Calculated properties

We ran hybrid DFT (HSE06) on La<sub>8</sub>Ga<sub>7</sub>SbO<sub>24</sub> (P-1) and found that its net spin moment is 0.00 Bohr magnetons per atom. We ran DFT (r2SCAN) on Y<sub>3</sub>ZrN<sub>4</sub> (Pm-3m) and found that its net spin moment is 0.00 Bohr magnetons per atom. When TbBr<sub>3</sub> (P6<sub>3</sub>/mmc) is calculated with r²SCAN+rVV10 (remark: 4f moments left out), the net spin moment is 0.00 Bohr magnetons per atom. When AgCuCdSiTe4 (I-4) is calculated with hybrid DFT (HSE06), the net spin moment is 0.00 Bohr magnetons per atom.